First-principles data

Compound; Symmetry; Case; Functional; Remark; Result
MeSH adsorbed on hydroxylated α-Al2O3(0001), with 15.3 bridging OH per nm²; -; coverage 0.73 per nm², intact; r2SCAN+rVV10; -; "Q_Bader(adsorbate), net -0.01 e; ΔE_vac on adsorption 0.26 eV"
GaN; -; B incorporated on the Ga sublattice (BGa), total magnetization (μB): 1 for q = +1, 0 for q = 0; HISS; "from an extrapolated curve; such barriers missed their lab check, and real ones can be far lower"; "hole capture barrier Eb (classical, CCD, initial charge state q = 0) 0.35 eV; Eb (Marcus), hole capture, q = 0 0.15 eV"
CHC on Al₃Sc(111) with mixed Al/Sc termination; -; surface cell area 1.16 nm²; rev-vdW-DF2; -; "work function at an adsorbate density of 0.9 nm⁻² 4.25 eV; q_Bader per adsorbate (average, 0.9 nm⁻²) -2.93 e"
bare Co(0001); -; (ethylcyclopentadienyl)(pyrrolyl)ruthenium adsorbed, 0.84 nm² cell; transition-state theory on optB88-vdW//r2SCAN+rVV10; "not checked against measurements; crowded by its periodic images; the adsorbed molecule has a nearly broken bond"; "Ea(molecular desorption, 250 °C) in the Arrhenius rate law 2.75 eV; log10 of the molecular desorption rate constant in s⁻¹ at 150 °C -15.0; log10 of the molecular desorption rate constant in s⁻¹ at 250 °C -8.8; log10 of the molecular desorption rate constant in s⁻¹ at 350 °C -4.5; log10 of the molecular desorption rate constant in s⁻¹ at 450 °C -1.5"
In-Ga-Zn oxide (amorphous, 4:1:1 metal atomic ratio); -; "O atom (bonded to 2 In and 2 Zn; 3.68 Å from the defect) at an O vacancy holding one H (charge -1; as H on metal; the missing O was bonded to 2 In, 1 Ga and 1 Zn; nearest metals Zn at 1.8 Å, In at 1.8 Å, Zn at 2.5 Å, In at 2.7 Å and In at 3.5 Å)"; LAK on r2SCAN geometries; "such values missed their lab check; a learned potential made the glass; it may ionize in a larger cell; metals trap two of the electrons, and in HSE06 such forms are almost never as stable as charge +1"; ¹⁷O quadrupole coupling constant (C_Q) 1.81 MHz
the reaction Co(acac)3(g) + SiH3CH3(g) → CoSi(s) + 13/5 CH2CCHCCH(g) + 3 CO2(g) + 83/10 H2(g); -; acac: acetylacetonate; ωB97M(2) with measured sublimation enthalpies and rev-vdW-DF2's formation energy of the solid; the same calculation in ωB97M-V missed its lab check; reaction enthalpy at 298 K 11.82 eV
alpha-SnO; -; Mo interstitial defect (Moᵢ); DD-RSH-CAM; "a lower state may be missing; this method missed its lab check"; "highest stable charge state 1 e; lower end of the stable charge-state range 0.00 e"
In-Ga-Zn oxide (amorphous, 1:3:6 metal atomic ratio); -; "Ga atom (bonded to 4 O; 3.99 Å from the defect) at interstitial H (charge +1; as a hydroxyl; nearest metals Zn at 2.5 Å, Zn at 2.5 Å, Zn at 2.5 Å, In at 2.6 Å and Zn at 3.1 Å)"; HSE06 on r2SCAN geometries; "such values missed their lab check; a learned potential made the glass; the sign means little, as η is near 1"; ⁷¹Ga quadrupolar coupling constant C_Q -18.9 MHz
non-crystalline SiO₂ with 4.1 surface OH groups per square nanometer; -; "reaction O-H* + Hf(NMe2)4 → O-Hf(NMe2)3* + HNMe2 (Hf(NMe2)4 = tetrakis(dimethylamido)hafnium) at a full inhibitor layer of 1,3-dimethylimidazol-2-ylidene (bound by IMe + H* → C5H9N2*; 0.7 per nm²), 1.45 nm² supercell"; ωB97M-V//r2SCAN+rVV10; "not checked against measurements; from a constrained structure, not a true saddle; one patch of a glass that a learned potential made; the slab has a lower form"; "transition-state energy relative to the separated reactants -0.93 eV; barrier height measured from the adsorbed state 0.54 eV"
zinc blende Ge₀.₅Si₀.₅; F4̄3m; Be incorporated on the Si sublattice (BeSi), modeled as ordered, charge state q = -2, no phonon scattering by electrons or holes; HSE06 (partly with r2SCAN force constants) + T-matrix and Boltzmann transport; "the same calculation in r2SCAN missed its lab check on dopants that give free carriers; the change in the bonds probably reaches beyond the atoms calculated; the real, disordered material conducts heat much less well"; "lattice thermal conductivity at 300 K for a defect concentration of 1 × 10¹⁷ cm⁻³ 133 W m⁻¹ K⁻¹; phonon heat conductivity for 1 × 10¹⁸ defects per cubic centimetre at 300 K 132 W m⁻¹ K⁻¹; phononic thermal conductivity at 300 K with 1 × 10¹⁹ defects per cubic centimetre 128 W m⁻¹ K⁻¹; lattice thermal conductivity (LTC) with 1 × 10^20 defects/cm^3 at T = 300 K 101 W m⁻¹ K⁻¹; phononic thermal conductivity at 300 K with 1 × 10²¹ defects per cubic centimetre 45.0 W m⁻¹ K⁻¹"
free pair of neutral antimony atoms; -; energies in the center-of-mass system, collision at zero impact parameter, lowest state found; scalar-relativistic PBE0; not checked against measurements; "internuclear separation at closest approach for E = 1 eV 2.012 Å; internuclear separation at closest approach for E = 3 eV 1.933 Å; internuclear separation at closest approach for E = 10 eV 1.767 Å; internuclear separation at closest approach for E = 30 eV 1.540 Å; internuclear separation at closest approach for E = 100 eV 1.252 Å; internuclear separation at closest approach for E = 300 eV 1.001 Å"
bare w-ZnO(101̄0); -; "surface Zn atom (bonded to 3 O, and to Cl of the adsorbate; 0.1 Å above the adsorbate-free surface's top heavy atom; one of 4 alike) beside the adsorbed product of the step HfCl3* → HfCl2* + Cl* (earlier: HfCl4 dissociates at its bond to Cl), adsorbed at a surface density of 0.75 × 10¹⁴ per cm²"; HSE06 ΔSCF on r2SCAN+rVV10 geometries; "its lab check passed, but had no case like this; its calibration, in a metal, may not carry over; the product may have lower forms"; Zn 2p3/2 core-electron binding energy (CEBE) from the adsorbate-free substrate's vacuum level on a scale anchored to one measured line 1026.84 eV
polar orthorhombic (Pca21) HfO2 with Ca on 6.25% of the cation sites and Mo on 6.25% of the cation sites; -; stress-free, one quasi-random Hf28Ca2Mo2O64 cell, uniform polarization reversal through the tetragonal structure; GGA-PBEsol; not checked against measurements; "switching barrier Eb 39.7 meV per formula unit; energy of the switched state relative to the initial state, with the dopant sites unchanged -8.1 meV per formula unit; switched charge density along c divided by two (Ps) 53.5 μC/cm²"
Si; -; B interstitial defect (Bᵢ), total magnetization (μB): 0 for q = +1, 1 for q = 0; r²SCAN; "one charge is never the lowest (negative U); from an extrapolated curve; such values missed their lab check"; "Franck–Condon shift dFC in charge state 0, from the geometry of charge state +1 0.54 eV; Huang–Rhys factor for lattice relaxation after the charge-state change +1 → 0, evaluated in charge state 0 26"
ZnSe; F4̄3m; intrinsic stacking fault on (111), hole concentration 10×10²⁰ cm⁻³; HSE06 on r2SCAN geometries; "not checked against measurements; the cell has little or no gap"; fault energy per unit area 12.8 mJ/m²
amorphous In-Ga-Zn oxide (In:Ga:Zn = 3:1:2); -; "O atom (bonded to 1 In, 1 Ga and 1 Zn; 3.26 Å from the defect) at an O vacancy (charge 0; the missing O was bonded to 4 In; nearest metals In at 1.7 Å, In at 2.1 Å, In at 2.2 Å, In at 2.4 Å and Ga at 3.4 Å)"; LAK on r2SCAN geometries; "such values missed their lab check; a learned potential made the glass; includes a lasting rearrangement of the glass; the sign means little, as η is near 1"; ¹⁷O quadrupole coupling constant (C_Q) -2.43 MHz
reaction Si(CH3)2(OC(CF3)(CHC(CF3)(O)))* → hfac* + Si(CH3)2* on Ir(111); -; hfac: hexafluoroacetylacetonate; r2SCAN+rVV10//rev-vdW-DF2; not checked against measurements; energy change of the surface reaction, each species adsorbed on its own 0.25 eV
a-InGaZnO₄ at a low density of 5.53 g/cm³; -; "O atom (bonded to 3 In; 3.72 Å from the defect) at interstitial H (charge -1; as a hydroxyl; nearest metals Zn at 2.4 Å, Zn at 2.4 Å, Ga at 2.5 Å, In at 2.9 Å and Ga at 2.9 Å)"; HSE06 on r2SCAN geometries; "such values missed their lab check; a learned potential made the glass; metals trap two of the electrons, and in HSE06 such forms are almost never as stable as charge +1; includes a lasting rearrangement of the glass"; ¹⁷O quadrupole coupling constant (C_Q) 3.31 MHz
gaseous Si(NsBu2); -; name: (di-sec-butylamido)silicon; r2SCAN-D4//ωB97X-D3(BJ); "not checked against measurements; a ground state's spin is unsure"; "EA_adiab 0.37 eV; anion VDE 0.47 eV"
amorphous Si2N2O with 1.7 NH2, 3.4 OH and 3.4 NH per nm²; -; reaction O-H* + SiHCl3 → O-SiHCl2* + HCl, 1.18 nm² cell, gas at 10 Pa; transition-state theory on HSE06-D3(BJ)//r2SCAN+rVV10; "r2SCAN+rVV10 missed its lab check on sticking probabilities; includes a surface proton's move; its edge-sharing tetrahedra may be unusually reactive; one patch of a glass that a learned potential made; the adsorbed by-product has given its proton to another atom; the slab has a lower form"; "log10 of net reaction events per site per second at 150 °C, disregarding competing reactions 2.6; log10 of net reaction events per site per second at 250 °C, disregarding competing reactions 1.8; log10 of net reaction events per site per second at 350 °C, disregarding competing reactions 1.2; log10 of net reaction events per site per second at 450 °C, disregarding competing reactions 0.9"
clean W(110); -; "N atom (in C8H23N4Zr; bonded to 2 C and Zr) of reacted Zr(NMe2)4 (split into C8H23N4Zr (on W) and H (on W)), adsorbed at a surface density of 0.88 × 10¹⁴ per cm²"; r2SCAN ΔSCF on r2SCAN+rVV10 geometries; "its lab check passed, but had no case like this; other products may be lower; the hole is probably overscreened in this small cell; a charge-transfer final state, so the main line may lie higher"; N 1s BE (vs. EF, one-point calibration to experiment) 398.30 eV
CH₃CC(ads) → CH₂CC(ads) + H(ads) on CoAl(110) with mixed Al/Co termination; -; -; rev-vdW-DF2; this method missed its lab check; forward barrier Ea,fwd, referenced to the adsorbed reactant 0.99 eV
amorphous indium-zinc oxide (1:5 In:Zn); -; Zn atom (bonded to 5 O at 2.00 to 2.18 Å), non-defective cell, melt-quench realization 2; r2SCAN with semicore states; "such values missed their lab check; a learned potential made the glass"; C_Q(⁶⁷Zn) 18.4 MHz
gaseous Ta(NtBu)(NH2)3; -; name: triamido(tert-butylimido)tantalum; ωB97M-V without VV10//ωB97X-D3(BJ); not checked against measurements; static isotropic electronic polarizability α_iso 19.5 Å3
polar orthorhombic (Pca21) Hf0.5Zr0.5O2 with Al on 6.25% of the cation sites, Si on 3.12% of the cation sites and compensating vacancies on 1.56% of the O sites; -; stress-free, one quasi-random Zr15Hf14Al2SiO63 cell; LDA; "not checked against measurements; the polar phase is strongly distorted"; "cell length a 5.180 Å; b-axis length 4.952 Å; unit-cell edge c 4.995 Å"
clean Cu(111); -; "reaction [C8H17S]* + HfCl4 → Cl* + [C8H17S]HfCl3 at a full inhibitor layer of 1-octanethiol (bound by OctSH → C8H17S* + ½ H2; 6.1 per nm²), less one molecule per cell,, surface cell area 1.48 nm², p = 10 Pa"; transition-state theory on optB88-vdW//r2SCAN+rVV10; "not checked against measurements; from a constrained structure, not a true saddle; the products lie above the transition state; the separated products may be too high; the top may be a constrained point on the way into the layer; with estimated vibrations"; "log10 of net reaction events per site per second at 150 °C, disregarding competing reactions -12.5; log10 of net reaction events per site per second at 250 °C, disregarding competing reactions -9.2; log10 of net reaction events per site per second at 350 °C, disregarding competing reactions -7.6"
a shorted capacitor of tetragonal (P4mm) PbTiO3 (001) between Pt(001) electrodes; -; 17 cation planes thick, ending in PbO, fcc Pt strained to fit the film, single domain, with Ba in place of all the outermost cations at its top interface, polarized toward the top interface; RPBE on r2SCAN+rVV10 geometries; "not checked against measurements; carriers spilled into the film in r2SCAN+rVV10, so barriers and fields reflect a pinned band edge, not the interface"; Δ(E_CBM − EF) at the top interface relative to the stoichiometric termination -0.87 eV
hydroxylated tetragonal SrTiO3(001), SrO-ended, with 3.3 OH that bridge two Sr and 3.3 lattice OH per nm²; -; "band of the skeletal bend at OH bonded to two Sr and Ti (mixed with the skeletal bend at OH bonded to two Sr; 3 modes per cell), 1.2 nm² cell"; GGA-PBEsol; "not checked against measurements; the real surface's full reconstruction is left out; less sure, as it couples to atoms that were held"; out-of-plane IR intensity per cell 3.5 km/mol
Σ17(334)[11̄0] STGB in fcc Au; -; -; RPBE; "not checked against measurements; a lower structure may exist; the work of separation may be too high; may depend on the cell's size"; work of separation of the interface 0.90 J m⁻²
wurtzite AlN with Mg on 25% of the cation sites and Hf on 25% of the cation sites; -; stress-free, one quasi-random Al24Mg12Hf12N48 cell; GGA-PBEsol; not checked against measurements; "cell length a 3.331 Å; unit-cell edge c 4.967 Å"
organosilicate glass (SiCOH) with one methyl group to each Si (modelled as Si22C22O33H66); -; reaction Si-O + HF → Si-F + H-O of one molecule with one Si-O bond, at one 1.63 Å bond picked for a low transition state, with the attacked Si bonded to 3 O and 1 C, and the leaving O to 2 Si at an angle of 132° to the bond; r2SCAN on r2SCAN+rVV10 geometries; "the same calculation in r2SCAN+rVV10 missed its lab check on reaction energies; the glass is a bond-switching model"; energy change on reaction, starting from the free gas and the gas-free glass (negative when favoured) -0.18 eV
gas-phase reaction Si(OMe)3(OiPr) → SiH(OMe)3 + Me2CO; -; -; ωB97M(2)//PBE0-D3(BJ); not checked against measurements; Δ‡H at 298 K (one step) 292.4 kJ/mol